Computed values

SnWO5 (space group Amm2, no. 38), under biaxial strain of -1% in the (010) plane
functional: MACE-MPA-0 (machine-learned potential)
E_strain: 3.668 meV per atom
average in-plane stress (σ_xx + σ_yy)/2 (tensile > 0): -4.163 GPa

MnTa2W2Cr (space group C2/m, no. 12)
functional: DFT-PBEsol
average distance from the Mn site to its 6 nearest neighbors: 2.511 angstrom

rock-salt CsCl (space group Fm-3m), at 4 GPa
functional: DFT-r2SCAN
calculated E_g (direct): 5.496 eV
observed: CsCl (Pm-3m) at ambient pressure: band gap = 8.1 eV

Mn2GaO4 spinel (space group Fd-3m, no. 227)
functional: DFT-r2SCAN
magnetic moment per atom: 1.29 μB per atom